Computed values

| Formula | Space group | System | Theory | Remark | Result |
|---|---|---|---|---|---|
| Co₃Ge₂Sn | No. 191 | - | DFT (PBEsol) | - | lowest optical phonon at the zone centre (negative if imaginary) 93.10 cm⁻¹ |
| MoPtRhRu | No. 47 | - | DFT (r2SCAN) | - | electron-phonon coupling constant λ 0.662; electrons' mean free path at 300 K 3.962 nm |
| CdS₂SeZn₂ | No. 36 | - | DFT (r2SCAN) | - | volume 22.3 Å³ per atom |
| Mg₄SSe₂Te | No. 115 | +1.6% [110] uniaxial strain, lateral dimensions fixed | DFT (r2SCAN) | - | static dielectric constant 7.0 |
| Ca₂CoLa₄Ni₃ | No. 8 | +2% equibiaxial strain in (001) | HSE12s | - | density of states within about 0.2 eV of the Fermi level 0.747 states/eV per atom; energy relative to the unstrained cell 5.111 meV/atom; mean in-plane stress, positive in tension 1.358 GPa |
| Nb₂Ru | No. 164 | at 8 GPa | hybrid DFT (HSE06) | - | computed band gap 0.00 eV |
| AsBiOSr₄ | No. 107 | - | DFT (r2SCAN) | - | formation energy -1.79 eV per atom |
| Na2MgSnSe4 | I-4 | - | PET-OMAD-S (machine-learned potential) | doubtful: it relaxed to a cell whose proportions differ from the given one's by over 8% | lowest optical phonon at the zone centre (negative if imaginary) 58.19 cm⁻¹ |
| NbPd₆Sb | No. 123 | - | DFT (r2SCAN) | - | formation energy -0.38 eV per atom |
| Ga5P3Sb2 | R3m | +1.6% uniaxial strain along [11-20] | hybrid DFT (HSE06) | - | volume 23.9 Å³ per atom |
| GeO₄Si | No. 109 | under uniaxial strain of -1% in the [110] direction | DFT (r2SCAN) | - | computed band gap 4.06 eV |
| Si2Te | Cmcm | at 4 GPa | optB88-vdW | - | density of states within about 0.2 eV of the Fermi level 0.216 states/eV per atom |
| Fr₂K₆SeTe₃ | No. 42 | lattice fixed to that of Fr₂Rb₆Te₃Se | DD-RSH-CAM | - | computed smallest direct gap 3.462 eV |
| AsCaK | No. 129 | - | DFT (PBEsol) | - | formation energy -0.84 eV per atom |
| magnesium indium selenide | No. 121 | ε_biax = +1.6% in the (110) plane, all other strains zero | WC | - | energy relative to the unstrained cell 3.488 meV/atom; mean in-plane stress, positive in tension 1.196 GPa |
| IrSiV | No. 216 | - | PET-OMat-S (machine-learned potential) | - | volume 15.8 Å³ per atom |